Simulation summary

* P4mm PbTiO$_{3}$(001) slab between two RuO$_{2}$-terminated SrRuO$_{3}$(001) electrodes held at the same potential, 17 cation planes thick, ending in PbO, cubic perovskite SrRuO3 strained to fit the film, abrupt single-domain model, with La in place of all the outermost cations at its top interface, polarized away from the top interface, reached by spontaneous reversal from the opposite polarity, at the interface that the polarization points toward: r2SCAN+rVV10 (remark: not checked against measurements; the film reconstructed here) areal density of contacts from the film's Pb to the electrode's Ru 26.6 per nm², shortest length of contacts from the film's Pb to the electrode's Ru 3.26 Å, mean length of contacts from the film's Pb to the electrode's Ru 3.26 Å, areal density of contacts from the film's Pb to the electrode's Sr 6.6 per nm², shortest length of contacts from the film's Pb to the electrode's Sr 3.85 Å, mean length of contacts from the film's Pb to the electrode's Sr 3.85 Å